formula & case & theory & remark & basal-plane static dielectric constant at fixed strain & εzz (static, z ∥ c) at constant strain \\
\hline
wurtzite Al0.75Sc0.25N with zirconium substituted on 6.25% of cation sites and a compensating cation-vacancy concentration of 2.08% of cation sites & (0001) film at -2% biaxial strain, one quasi-random Al32Sc12Zr3N48 cell & r²SCAN+rVV10 & not checked against measurements & 9.46 & 13.81 \\